DFT results

r2SCAN+rVV10 predicts that the band of the rock of CH3 bonded to Si (the 2nd highest in wavenumber of 3 such; one mode per cell) at the reacting site before the step O-H* + O-SiMe2(NMe2)* → (O)2SiMe2* + HNMe2 (earlier: SiMe2(NMe2)2 binds at O-H and loses NMe2 as HNMe2) on amorphous SiO2 surface model (OH coverage = 4.1 nm⁻²) (A_cell = 1.5 nm²) (remark: such values missed their lab check in r2SCAN+rVV10; one small patch, and a learned potential made the glass) has an ω_harm of 743 cm^-1 and a harmonic frequency of the deuterated isotopologue (D replacing H) of 574 cm^-1.